At the HSE06 (relaxed in HSE06) level, O-vacancy defect in low-density a-InGaZnO4 (4.75 g cm⁻³) (168-atom supercell, sample 8) (remark: a learned potential made the glass; not checked against measurements; the RPA puts such levels lower in energy; corrected for the glass's own relaxation) shows an energy of the conduction band minimum relative to the (+2/0) transition level, between each charge state's most favourable site of 0.17 eV.